| Formula | Space group | System | Theory | Remark | Result |
|---|---|---|---|---|---|
| Mo3Si | Pm-3n | interstitial F, under 1 bar each of HF and H2, if no compound forms | PBEsol on rescaled r²SCAN geometries | not checked against measurements | log10 of the fluorine solubility (atoms per host atom) at 100 °C -70.2; log10 of the fluorine solubility (atoms per host atom) at 400 °C -40.8; log10 of the fluorine solubility (atoms per host atom) at 800 °C -27.0 |
| Ru(10-11) with adsorbed NH3 | - | - | optB88-vdW//rev-vdW-DF2 | the same calculation in rev-vdW-DF2 missed its lab check on binding energies | free energy of adsorption with harmonic vibrational contributions at 200 °C and 10 Pa -0.11 eV; free energy of adsorption with harmonic vibrational contributions at 300 °C and 10 Pa 0.10 eV; free energy of adsorption with harmonic vibrational contributions at 400 °C and 10 Pa 0.31 eV |
| AlClF_ads → AlF_ads + Cl_ads on aluminum-terminated RuAl(100) | - | - | r²SCAN+rVV10//rev-vdW-DF2 | this method puts whole depositions too far uphill | reaction energy with each species adsorbed separately 0.36 eV |
| Ga on As's site near the interface of pseudomorphic Al0.25Ga0.75As on GaAs(001) | - | at a depth of 4.9 Å in the Al0.25Ga0.75As from interface 1, with 1 Al + 3 Ga as nearest neighbors | HSE06 | one site in one model; this method missed its lab check | thermodynamic charge transition level ε(0/-1) referenced to the Al0.25Ga0.75As valence band maximum 0.52 eV; E_C − E_t (0/-1, Al0.25Ga0.75As) 1.05 eV; thermodynamic charge transition level ε(-1/-2) referenced to the GaAs valence band maximum 0.75 eV; E_C − E_t (-1/-2, GaAs) 0.49 eV; thermodynamic charge transition level ε(-1/-2) referenced to the Al0.25Ga0.75As valence band maximum 0.89 eV; E_C − E_t (-1/-2, Al0.25Ga0.75As) 0.68 eV |
| zinc-blende SiC (3C, F-43m) containing 4.5×10²⁰ In atoms/cm³ in place of 0.926% of the Si atoms | - | neutral dopants in a periodic supercell, undoped r2SCAN lattice parameters, without SOC | LAK on r²SCAN geometries | not checked against measurements; its carriers are neither clearly free nor bound; the valence band edge is ill-defined | shift of the lowest minority-spin VBM-derived level upon doping -0.121 eV; spectral weight of the lowest VBM-derived level (minority spin) 49 %; dopant-induced shift ΔE of the second-lowest sublevel of the minority-spin valence-band edge 0.167 eV; spectral weight of the second-lowest minority-spin level derived from the valence-band edge 48 % |
| the reaction 3 Ir(CH2CHCH2)3(g) + 10 SiH2I2(g) → Ir3Si5(s) + 5 SiI4(g) + 9 CH3CHCH2(g) + 11/2 H2(g) | - | - | rev-vdW-DF2 | this method missed its lab check, putting depositions too far uphill | ZPE-uncorrected reaction energy (electronic energies only) -12.57 eV; reaction free energy at 200 °C with each gas at 1 bar -16.31 eV; reaction free energy at 300 °C with each gas at 1 bar -17.15 eV; reaction free energy at 400 °C with each gas at 1 bar -17.99 eV |
| gaseous GaH(OEt)⁺ | - | singlet, cation of: ethoxohydridogallium | ωB97X-D3(BJ) | - | zero point energy (ZPE) 2.112 eV |
| lone Ni adatom on a suspended 1T-PtSe2 sheet, one layer thick, with a single Pt vacancy | - | deposited from above, final relaxed position, 47 atoms in the periodic sheet | r²SCAN+rVV10 | - | energy of the highest occupied state referenced to the atom-side vacuum level -5.40 eV; lowest unoccupied level relative to vacuum on the atom side -4.73 eV |
| alpha-trisilicon tetranitride | P31c | vanadium dopant on a Si site, 6c site, 4-fold coordinated by nitrogen, average site–N distance 1.74 Å | r²SCAN with HSE06 band edges | less sure for a partly filled d or f shell; the host's gap may be too narrow; this method missed its lab check | transition level ε(0/+) measured from the VBM 1.82 eV; transition level ε(0/+) measured down from the CBM 4.31 eV; transition level ε(-/0) measured from the VBM 3.07 eV; transition level ε(-/0) measured down from the CBM 3.06 eV |
| the gas-phase dissociative electron attachment e⁻ + WOCl4(OMe2) → WOCl4⁻ + Me2O | - | - | r²SCAN-D4//ωB97X-D3(BJ) | not checked against measurements | reaction threshold energy from thermochemistry at 0 K -2.70 eV |
| h-BN | P63/mmc | Be on B's site, with the pure elements as reservoirs | rev-vdW-DF2 with HSE06 band edges | not checked against measurements | energy of defect formation with the Fermi level at the gap centre 1.81 eV; thermodynamically stable charge state at E_F = E_VBM + E_g/2 -1 e |
| a-Si2N2O (NH2: 1.7 nm⁻², OH: 3.4 nm⁻², NH: 3.4 nm⁻²) | - | bis(ethylcyclopentadienyl)ruthenium adsorbed, 1.18 nm² periodic slab, gas held at 10 Pa | transition-state theory on ωB97M-V//r²SCAN+rVV10 | not checked against measurements; one patch of a glass that a learned potential made; the slab has a lower form | log10 θ_eq of the intact molecule at 250 °C, neglecting reactions -4.3 |
| vacant Ga site near the interface of an amorphous Al2O3 overlayer on amorphous InGa3Zn2O8 | - | 2.2 Å into the a-InGa3Zn2O8 from interface 1 | TASK | one site in one model; the glass itself may hold the carrier; the defect moves or rebonds away from this site; includes a wider rearrangement of the stack; the same calculation in HSE06 missed its lab check | thermodynamic charge-state transition energy (-1/-3) measured from the valence band top of amorphous InGa3Zn2O8 0.65 eV |
| Ge dangling bond back-bonded to two Ge and one O near the HfO2/Ge(001) interface | - | 0.4 Å into the Ge from interface 2, the lower (001) face of Ge against HfO2, total charge 0, reaction: Ge• + H2 → Ge-H + H | RPBE | one path at one site in one model; the released atom ends up bonded, not free; the start is hardly a minimum; not checked against measurements | energy of the reaction-path starting point relative to the neutral dangling bond and H2 at infinite separation 1.20 eV |
| bcc Mo(110)/Si/bcc Mo(110) junction with 3.6 Si atoms per nm² | - | stack order bottom → top, close-packed rows ∥ | PBEsol + Landauer transport | the same calculation in r2SCAN missed its lab check on sharp joins of pure metals; an idealized interface | resistance-area product 0.533 fΩ m²; mean probability of electron backscattering at the interface 38.9 %; Landauer conductance per unit area 0.7295 ×10¹⁵ S/m² |
| reaction CH* → C* + H* on Al/Sc-terminated Al3Sc(111) precovered with 14.6 N per nm² | - | 1.16 nm² of surface per periodic cell | r²SCAN+rVV10//rev-vdW-DF2 | the same calculation in rev-vdW-DF2 missed its lab check on clean surfaces' barriers; the layer has a lower arrangement that the search missed; the barrier may be too high, as the path starts above the reactants' lowest state; the surface itself rearranges; counts from the reactant's rearranged layer; may include a further rebuilding of the surface | transition-state destabilisation relative to the clean surface, both energies referenced to the gas (positive = less stable) -0.12 eV |
| a-InGaZnO4 cooled at a rate of 270 × 10¹² K/s | - | O atom (bonded to 1 In, 2 Ga and 1 Zn; 3.15 Å from the defect) at an O vacancy holding one H (charge +1; as H on metal; the missing O was bonded to 2 In and 2 Ga; nearest metals Ga at 1.9 Å, In at 2.2 Å, Ga at 2.6 Å, In at 2.8 Å and In at 3.5 Å) | r2SCAN | not checked against measurements; a learned potential made the glass; without the cell's charged background, about 0.2 eV higher per unit of positive charge; with the core hole its sign may differ | O 1s XPS binding energy shift (initial-state approximation) referenced to the mean of all O sites in the defect-free film 0.53 eV; initial-state contribution to the O 1s binding energy shift, referenced to the same atom with no defect present 0.16 eV |
| WSi2 | I4/mmm | interstitial N | LAK + defect scattering theory | not checked against measurements; only the initial slope, as a whole at.% may add far less | average residual resistivity per at.% over crystal directions, dilute limit 97.8 μΩ cm per at.% |
| aqueous half-reaction [Fe(C2H3O2)(H2O)5]²⁺ + e⁻ ⇌ [Fe(C2H3O2)(H2O)5]⁺ | - | ligand, in any protonation state: acetate | r²SCAN-D4/SMD//B3LYP-D4 with no outer waters and a literature proton hydration energy | the same calculation in ωB97M-V/SMD missed its lab check; the method's mean absolute error on like measurements is 0.26 V | standard-state reduction potential referenced to SHE 0.62 V |
| MoOCl4_ads → MoOCl3_ads + Cl_ads on silicon-terminated Mo5Si3(110) | - | - | harmonic transition-state theory on optB88-vdW//rev-vdW-DF2 | the same calculation in rev-vdW-DF2 missed its lab check on barriers; it probably has a faster way to split | base-10 logarithm of the forward reaction rate constant in s⁻¹ at 200 °C 12.1; base-10 logarithm of the forward reaction rate constant in s⁻¹ at 300 °C 12.3; base-10 logarithm of the forward reaction rate constant in s⁻¹ at 400 °C 12.4; log10 of the reactive sticking coefficient at 300 °C 0.0 |
| aqueous equilibrium [MoOCl(OH)3(H2O)]⁻ ⇌ [MoO2Cl(OH)2]²⁻ + H2O + H⁺ | - | - | PBE0-D3(BJ)/SMD//B3LYP-D4 with no outer waters and a literature proton hydration energy | the same calculation in ωB97M-V/SMD missed its lab check; the method's mean absolute error on like measurements is 4.1 log units | pKa value at 25 °C 14.5 |
| Co(acac)2 adsorbed on Si-terminated CoSi2(111) precovered with 16.1 Si per nm² | - | 1.49 nm² cell, acac: acetylacetonate | optB88-vdW//rev-vdW-DF2 | the same calculation in rev-vdW-DF2 missed its lab check on clean surfaces | ΔE_ads (negative for stable adsorption) -2.17 eV; shift in adsorption energy vs. the clean surface (positive if weaker) -0.18 eV |
| a-SiO2 (4.1 OH/nm²) | - | O atom (in a molecule with no bond to the surface; bonded to H and O; donating an H bond to O; one of 2 alike) of intact adsorbed H2O2, surface coverage 0.69 nm⁻² | r²SCAN on r²SCAN+rVV10 geometries | one small patch, and a learned potential made the glass; the surface is metastable, as it has a lower form | Bader effective charge of oxygen in the ground state -0.60 e; CLS_max − CLS_min for O 1s over like atoms (initial state) 0.22 eV |
| the gas-phase reaction CoCl2(CO) → CoCl2 + CO | - | - | PBE0-D3(BJ) | a ground state's spin is unsure | r(Co-C), leaving ligand, reactant geometry 2.037 Å; total Wiberg-Mayer bond order to the leaving ligand 0.38; relaxed force constant of the bond that breaks 78 N/m; net charge on the dissociating ligand in the undissociated reactant from Bader analysis 0.04 e; electronic bond dissociation energy without fragment relaxation 67 kJ/mol |
| neutral Zn atom interacting with a neutral Xe atom in vacuum | - | lowest state found, head-on (180° c.m. scattering), c.m. energies | scalar-relativistic MP2 | not checked against measurements | closest-approach distance at 1 eV 2.584 Å; closest-approach distance at 3 eV 2.169 Å; closest-approach distance at 10 eV 1.763 Å; closest-approach distance at 30 eV 1.444 Å; closest-approach distance at 100 eV 1.133 Å; closest-approach distance at 300 eV 0.891 Å |
| gas-phase reaction Sn(NHMe)4 → Sn(NHMe)3 + NHMe | - | - | a collision-limit estimate on ωB97M-V//PBE0-D3(BJ) | not checked against measurements | log10 of an upper bound on the high-pressure rate constant in s⁻¹ at 200 °C -10.1; log10 of an upper bound on the high-pressure rate constant in s⁻¹ at 300 °C -4.9; log10 of an upper bound on the high-pressure rate constant in s⁻¹ at 400 °C -1.3 |
| stage-1 LiC6 | - | - | HSE06 | not checked against measurements | spin-summed Fermi surface area 24.0 Å⁻²; average carrier speed at the Fermi level 9.98 ×10⁵ m/s; N(E_F) 0.136 states/(eV atom) |
| Rh(111) with adsorbed CH3CH2C(O)CHCHCHCH | - | - | optB88-vdW//rev-vdW-DF2 | the same calculation in rev-vdW-DF2 missed its lab check | formation energy w.r.t. CH4(g) + H2O(g) + H2(g) 5.41 eV |
| neutral P atom interacting with a neutral Te atom in vacuum | - | state: lowest found, energy reference: free atoms | scalar-relativistic PBE0 | not checked against measurements | pair potential V(r) at r = 1.2 Å 61.34 eV; pair potential V(r) at r = 1.3 Å 40.93 eV; pair potential V(r) at r = 1.4 Å 26.37 eV; pair potential V(r) at r = 1.5 Å 16.06 eV; pair potential V(r) at r = 1.6 Å 8.908 eV; pair potential V(r) at r = 1.8 Å 0.886 eV |
| one Mn atom on free-standing pristine monolayer 1H-MoTe2 | - | - | HSE06+rVV10 on r²SCAN+rVV10 geometries | not checked against measurements | activation energy for penetration of the sheet from its lowest-energy site 2.26 eV |
| an isolated pair of neutral Cr and Hg atoms | - | lowest electronic state found, relative to the separate atoms | scalar-relativistic ωB97M-V | not checked against measurements | pair potential V(r) at r = 0.7 Å 756.4 eV; pair potential V(r) at r = 0.8 Å 443.0 eV; pair potential V(r) at r = 0.9 Å 271.3 eV; pair potential V(r) at r = 1 Å 171.9 eV; pair potential V(r) at r = 1.1 Å 112.0 eV; pair potential V(r) at r = 1.2 Å 75.09 eV |
| an adlayer of AlCl on Al/Ni-terminated NiAl(110) | - | 0.94 nm² cell | rev-vdW-DF2 | not checked against measurements; lies above a mixture of thinner and denser layers in rev-vdW-DF2 | average E_ads at 3.2 adsorbates/nm², negative for exothermic adsorption -2.37 eV; average E_ads at 4.3 adsorbates/nm², negative for exothermic adsorption -2.39 eV; average E_ads at 5.3 adsorbates/nm², negative for exothermic adsorption -2.41 eV |